DFT results

AlCuCoTi (110) in Pmm2, no. 25, 8.7 Å thick | r²SCAN | WF: 4.5 eV
Ta₅ZrC₆ (100) in C2/m, no. 12, 4.8 Å thick | PBE | WF: 4.2 eV
NiMo, (001) surface slab, approximately 11 Å in thickness, {001}-oriented in the parent tetragonal frame, niobium in place of the outermost molybdenum | r²SCAN (remark: doubtful) | WF: 4.0 eV
WNb (010) in Cmmm, no. 65, 9.0 Å thick | LDA | WF: 4.9 eV
TiNbO4 in Cmmm, (100) surface, 9.9 Å film | PBEsol | WF: 4.8 eV
VHfO₄, (010) surface slab, approximately 13 Å in thickness, {110}-oriented in the parent tetragonal frame, sulfur in place of the outermost oxygen | LDA | WF: 5.5 eV
FeB-type hafnium monosilicide (100), 6.8 Å thick | r²SCAN | WF: 2.8 eV
ZrGeSi (010) in Fdd2, no. 43, 9.1 Å thick | PBE | WF: 3.5 eV
Ga₃Li (111) in Pm3̄m, no. 221, 4.6 Å thick | PBE | WF: 4.0 eV
WVSi₄ (010) in Cmmm, no. 65, 3.9 Å thick | r2SCAN+rVV10 | WF: 4.5 eV
ZnO, (10-10) film, about 8 Å thick, with S for the outermost O | PBEsol (remark: doubtful) | WF: 5.0 eV
B2 FeCo (110) in Pm3̄m, no. 221, 15.8 Å thick | PBEsol | WF: 5.0 eV